VCr (space group P4/nmm, #129), superlattice with 2/2 periodicity; LDA; calculated energy band gap 0.00 eV
LaYAl₂O₆ (space group R32, #155), superlattice with 1/1 periodicity; PBE0@PBE; calculated energy band gap 7.40 eV
InGaSeTe, nanosheet, parallel-stacked bilayer with Se in the hollow position; HSE06@PBE; calculated energy band gap 0.77 eV
bismuth sulphide, nanosheet; HSE06@PBE; calculated energy band gap 1.72 eV